Simulation summary

| compound | symmetry | system | functional | remark | change in unrelaxed cleavage energy per C atom with respect to the pristine crystal [eV] | theoretical cohesive strength for rigid-block separation [GPa] | relative change in peak traction with respect to the pure crystal [%] |
|---|---|---|---|---|---|---|---|
| TiN | Fm-3m, cubic | brittle cleavage on a (100) plane containing an interstitial carbon layer, C at 2.79 atoms per nm² = 1 per 4 primitive cells of the plane, no net charge, fracture between atomic planes spaced 2.12 Å, Ti+N-terminated on both sides | r2SCAN | not checked against measurements | -1.85 | 25.0 | -22.1 |